{"compound": "cadmium mercury telluride CdHgTe2", "space_group": "No. 156", "system": "+2% isotropic strain within the (0001) plane", "method": "DFT (PBEsol)", "unit cell dimension a [Å]": 4.677, "unit-cell parameter c [Å]": 7.402, "ρ_calc [g/cc]": 6.729, "avg. NN distance r_NN [Å]": 2.828, "min. Hg–1NN distance [Å]": 2.837, "maximum distance from Hg to its first-shell neighbors [Å]": 2.843}